Computed values

1. cubic In4SnS4 [Pa-3]: HSE06 calculated band gap Eg 2.09 eV